DFT results

Calculations on SrB5O7F3 [#36] with DFT-r2SCAN yield a strontium phonon band centre of 144 cm-1, a boron phonon band centre of 896 cm-1, an oxygen phonon band centre of 600 cm-1 and a fluorine phonon band centre of 350 cm-1.
With DFT-r2SCAN, we obtain for PdLa2O4 [#130] a lanthanum phonon band centre of 132 cm-1, a palladium phonon band centre of 178 cm-1 and an oxygen phonon band centre of 375 cm-1.
With r2SCAN+rVV10, we obtain for In2Ba3P4 [#58] a barium phonon band centre of 87 cm-1, an indium phonon band centre of 116 cm-1 and a phosphorus phonon band centre of 226 cm-1.
With r2SCAN+U, we obtain for perovskite TiLaO3 [#62] a lanthanum phonon band centre of 124 cm-1, a titanium phonon band centre of 303 cm-1 and an oxygen phonon band centre of 373 cm-1.
Calculations on BeZn3S4 [#160] with DFT-r2SCAN yield a zinc phonon band centre of 157 cm-1, a beryllium phonon band centre of 416 cm-1 and a sulfur phonon band centre of 282 cm-1.
Calculations on WLiNa3O5 [#2] with DFT-r2SCAN yield a sodium phonon band centre of 224 cm-1, a lithium phonon band centre of 354 cm-1, a tungsten phonon band centre of 185 cm-1 and an oxygen phonon band centre of 443 cm-1.
Calculations on In3O7P [#160] with DFT-r2SCAN yield an indium phonon band centre of 168 cm-1, a phosphorus phonon band centre of 626 cm-1 and an oxygen phonon band centre of 471 cm-1.
With DFT-r2SCAN, we obtain for Ba2N2F [#15] a barium phonon band centre of 98 cm-1, a nitrogen phonon band centre of 488 cm-1 and a fluorine phonon band centre of 157 cm-1.